First-principles data

formula  space group  experiment  functional  remark  formation energy [eV per atom]
CoPd2NiGe4  Pm  -  SevenNet-0 (machine-learned potential)  doubtful: it relaxed to a cell whose proportions differ from the given one's by over 8%  -0.33
Cd2Zn2S3Te  Pmmm  -  DFT-LDA  -  -0.43
Ru2RhPt  P3m1  -  MACE-MPA-0 (machine-learned potential)  -  0.04
alpha-PbO2-type germanium(IV) oxide  -  GeO2 (phase not stated): formation enthalpy -536.8 kJ/mol (298 K)  MACE-MPA-0 (machine-learned potential)  -  -1.75